## In<sub>2</sub>PAs in #31
DFT-r2SCAN results
shear modulus (Hill average): 31.60 GPa
Young's modulus (Hill average): 81.21 GPa
Poisson's ratio (Hill average): 0.285
Vickers hardness (empirical estimate): 4.772 GPa
longitudinal speed of sound in a polycrystal: 4.519 km/s

## HfGeSi<sub>2</sub>O<sub>8</sub> in #119
MS2 results
mean electron mass: 0.37 m_e

## Pd<sub>3</sub>Sn in #187, +1.2% biaxial strain in the (0001) plane
DFT (LDA) results
lattice constant a: 3.040 Å
lattice constant c: 8.181 Å
density: 11.11 g/cm³
mean distance to the nearest neighbour: 2.678 Å
shortest distance from Pd to its first shell of neighbours: 2.660 Å
longest distance from Pd to its first shell of neighbours: 3.040 Å

## SbGaPAs in Pmm2
DFT-PBEsol results
volume: 25.8 Å³/atom

## Cd<sub>2</sub>TiSnO<sub>6</sub> in #146, +1% biaxial strain in the (0001) plane
DFT-PBEsol results
strain normal to the (0001) plane: -1.049 %

## Cs<sub>4</sub>F<sub>2</sub>ICl in #128
DFT (LDA) results
remark: doubtful: it includes the strain energy of another functional's geometry
energy relative to the P4/m order: 20.28 meV/atom

## zinc-blende AlP in F-43m, +1% biaxial strain in the (110) plane
DFT (LDA) results
volume: 20.4 Å³/atom

## Lu<sub>2</sub>SbBi in #166
DFT-PBEsol results
density of states within about 0.2 eV of the Fermi level: 0.156 states/eV per atom
mean Fermi velocity: 7.536 10⁵ m/s

## CaPb2Zr3O9 in P4mm, -1.5% biaxial strain in the (001) plane
PET-MAD-S 1.6 (machine-learned potential) results
volume: 14.3 Å³/atom

## Ir<sub>2</sub>NiSi<sub>6</sub> in #139
DFT-PBEsol results
lowest optical phonon at the zone centre (negative if imaginary): 93.49 cm⁻¹

## LaSiGeTaO<sub>8</sub> in #119, +1.5% biaxial strain in the (100) plane
AM05 results
remark: doubtful
hole mass (harmonic mean over directions): 0.866 m_e

## CdSc<sub>2</sub>SnO<sub>6</sub> in #164
rev-vdW-DF2 results
theoretical smallest direct gap: 0.240 eV